Computed values

C₂MoV in P3̄m1, (101̄0) face, 5.0 Å film by r2SCAN+D3(BJ)-ATM => surface energy 2.4 J/m2
Rb₂TeCl₆ (rubidium hexachlorotellurate) in I4/m, (101) face, 5.9 Å film by PBEsol => surface energy 0.1 J/m2
AlCoRh₂ in P3m1, (112̄0) face, 5.4 Å film by r²SCAN => surface energy 2.1 J/m2
RuRh2Co in R-3m, (11-20) surface, 4.0 Å film by r²SCAN (remark: doubtful) => surface energy 2.5 J/m2
CuNiRhTa in I4̄m2, (100) face, 3.8 Å film by HSE06 (remark: doubtful: it includes the strain energy of another functional's geometry) => surface energy 2.5 J/m2
ZnO in Pbca, (001) surface, 8.4 Å film by MACE-MPA-0 (machine-learned potential) => surface energy 1.0 J/m2
AlHf₂Ni₄Zn in P3̄m1, (112̄0) face, 10.1 Å film by LDA (remark: doubtful: it includes the strain energy of another functional's geometry) => surface energy 2.5 J/m2
CaMg₃ in P6₃/mmc, (101̄1) face, 7.9 Å film by HISS (remark: doubtful: it includes the strain energy of another functional's geometry) => surface energy 0.7 J/m2
MgCuP in F-43m, (110) surface, 4.1 Å film by PET-OMat-S (machine-learned potential) => surface energy 0.6 J/m2
Al₂CuNi₂ in R3m, (112̄0) face, 6.7 Å film by r²SCAN => surface energy 1.7 J/m2
VMo4 in C2/m, (100) surface, 12.6 Å film by PET-OMat-S (machine-learned potential) => surface energy 2.8 J/m2
W (tungsten) in Pm3̄n, (110) face, 4.4 Å film by HSE03 (remark: doubtful: it includes the strain energy of another functional's geometry) => surface energy 3.9 J/m2; vs measured: W (Im-3m): mean surface energy = 2.9 J/m² (crystal-vapour)
CoPdY₄ in C2/c, (001) face, 10.2 Å film by SevenNet-l3i5 (machine-learned potential) => surface energy 0.7 J/m2
CoIn₂ in Fddd, (100) face, 3.9 Å film by HSE06 (remark: doubtful: it includes the strain energy of another functional's geometry) => surface energy 0.3 J/m2
ordered Sc₀.₂₅In₀.₅Ga₀.₂₅N in Cm, (010) face, 6.4 Å film by r2SCAN+D3(BJ)-ATM (remark: doubtful: it includes the strain energy of another functional's geometry) => surface energy 2.1 J/m2
BaPb3 in R-3m, (0001) surface, 14.2 Å film by r²SCAN => surface energy 0.4 J/m2